PBEsol run on tetragonal Ba₂Ag intermetallic (I4/mcm) finished: bulk modulus = 17 GPa
MACE-MPA-0 (machine-learned potential) run on rhombohedral KRb₃SeTe (R3m) finished: transverse speed of sound in a polycrystal = 1.577 km/s, elastic Debye temperature = 144.6 K
PBEsol run on orthorhombic tungsten lead phosphide (W₂PbP) (Cmm2) finished: volume = 17 Å³ per atom
HSE06 run on trigonal AlGaO₆Si₂ (P31m) (remark: doubtful: it includes the strain energy of another functional's geometry) finished: energy of mixing from GaSiO3 and AlSiO3 in the P-31m structure = -17.86 meV/atom
HISS+SOC run on trigonal barium zirconium vanadium oxide (BaZrV₂O₈) (P-3m1) finished: calculated smallest direct gap = 5.453 eV, shear modulus (Hill average) = 31.39 GPa, Young's modulus (Hill average) = 82.29 GPa, elastic constant C11 = 140.1 GPa, elastic constant C12 = 69.35 GPa, elastic constant C13 = 38.31 GPa
LAK run on MoMnFeAl (P4mm), +3.6% biaxial strain in the (100) plane finished: density of states within about 0.2 eV of the Fermi level = 0.317 states/eV per atom, mean Fermi velocity = 2.935 10⁵ m/s, energy relative to the unstrained cell = 43.14 meV/atom, mean in-plane stress, positive in tension = 13.99 GPa
HISS+SOC run on tetragonal Pd₄Au₃Al intermetallic (I4/mmm) finished: density of states within about 0.2 eV of the Fermi level = 0.148 states/eV per atom
SevenNet-l3i5 (machine-learned potential) run on tetragonal barium magnesium silicide (BaMg₂Si₂) (I4/mmm) finished: formation energy = -0.3 eV per atom
HSE06 run on rhombohedral lead magnesium sulfide (Pb₃Mg₂S₅) (R-3m) finished: calculated smallest direct gap = 1.596 eV, hole mass (harmonic mean over directions) = 0.273 m_e
r2SCAN run on tetragonal MoRu₂Ni₂ intermetallic (I4mm) finished: lowest optical phonon at the zone centre (negative if imaginary) = 112.8 cm⁻¹
r2SCAN+D3(BJ)+SOC run on Ta2C (Pnnm) finished: density of states within about 0.2 eV of the Fermi level = 0.208 states/eV per atom
PBEsol run on In4AlP5 (Imm2) finished: bulk modulus = 70 GPa
SevenNet-l3i5 (machine-learned potential) run on orthorhombic La₂Ni₂Ga intermetallic (Immm) finished: volume = 21 Å³ per atom
r2SCAN run on rhombohedral lithium silver bromide (Li₄AgBr₅) (R3m) finished: lattice constant a = 4.181 Å, lattice constant c = 51.69 Å, density = 3.407 g/cm³, mean distance to the nearest neighbour = 2.542 Å
HSE06 run on tetragonal lithium silver indium telluride (LiAgIn₂Te₄) (I-4) finished: calculated band gap = 1.6 eV
r2SCAN+D3(BJ) run on HfPtSSe3 (P3m1), at 3 GPa (remark: without LO-TO splitting) finished: highest zone-center phonon = 313 cm⁻¹
rev-vdW-DF2 run on hexagonal antimony selenobromide (P6₃mc), in the unit cell of SbSeCl finished: mean distance to the nearest neighbour = 2.857 Å, mean distance from the Br site to its 3 nearest neighbours = 3.013 Å
r2SCAN run on cubic Ag₃AsSe₄ (P-43m) finished: density of states within about 0.2 eV of the Fermi level = 0.386 states/eV per atom
PBEsol run on monoclinic TaRh intermetallic (P2₁/m) finished: density of states within about 0.2 eV of the Fermi level = 0.680 states/eV per atom, mean Fermi velocity = 4.571 10⁵ m/s, shear modulus (Hill average) = 87.17 GPa, Young's modulus (Hill average) = 234.4 GPa, Drude plasma energy (mean over directions) = 5.453 eV, resistivity times mean free path, ρλ (mean over directions) = 9.195 10⁻¹⁶ Ω m²
optB88-vdW run on cubic ScTiNi₄ intermetallic (F-43m) finished: density of states within about 0.2 eV of the Fermi level = 1.013 states/eV per atom
PET-OMAD-S (machine-learned potential) run on tetragonal magnesium cadmium sulfide (MgCd₂S₃) (I-4m2), +0.5% [001] uniaxial strain finished: mean lattice thermal conductivity at 300 K = 9.024 W/(m K), lattice thermal conductivity across the c axis at 300 K = 9.693 W/(m K), mean lattice thermal conductivity at 300 K with a single isotope of each element = 9.274 W/(m K)
r2SCAN run on rhombohedral HMg₂P (R-3m) finished: lowest optical phonon at the zone centre (negative if imaginary) = -341.4 cm⁻¹
SevenNet-l3i5 (machine-learned potential) run on rhombohedral Ga₂In₃P₂Sb₃ (R3m) finished: lowest optical phonon at the zone centre (negative if imaginary) = 25.98 cm⁻¹
MS0 run on tetragonal lithium copper aluminum selenide (LiCuAl₂Se₄) (I-4) finished: calculated smallest direct gap = 2.319 eV
PBEsol run on CaZrSb2 (R3m) finished: bulk modulus = 59 GPa
mTASK run on Sc2SiGeSe6 (R3) finished: electron effective mass = 0.78 electron masses
r2SCAN+SOC run on tetragonal AuLi₄ intermetallic (I4/mmm), in the unit cell of AuMg₄ finished: density of states within about 0.2 eV of the Fermi level = 0.350 states/eV per atom
r2SCAN run on LuScAs2O8 (I-4m2), +4.5% shear strain between [001] and [100] (remark: doubtful: two programs disagree under PBEsol) finished: shortest distance from As to its first shell of neighbours = 1.674 Å, longest distance from As to its first shell of neighbours = 1.694 Å
PBEsol run on D022 tantalum trialuminide, +2% (001) biaxial strain, out-of-plane dimension fixed finished: lowest optical phonon at the zone centre (negative if imaginary) = 156.1 cm⁻¹
HSE06 run on hexagonal Sc₃Pb intermetallic (P6₃/mmc) finished: elastic constant C44 = 50.60 GPa, Poisson's ratio (Hill average) = 0.283, longitudinal speed of sound in a polycrystal = 4.333 km/s, transverse speed of sound in a polycrystal = 2.384 km/s, elastic Debye temperature = 275.6 K
PBEsol run on trigonal Ge₂Si (P3m1) finished: calculated band gap = 0.4 eV
HSEsol run on hcp Hf (P63/mmc) finished: lowest optical phonon at the zone centre (negative if imaginary) = 67.37 cm⁻¹